Formula  Symmetry  Case  Method  Remark  Surface energy [J m⁻²]
ZnRu3Si2(101) surface  P4/mmm  11.1 Å thick film  vdW-DF-C09  doubtful: it includes the strain energy of another functional's geometry  3.00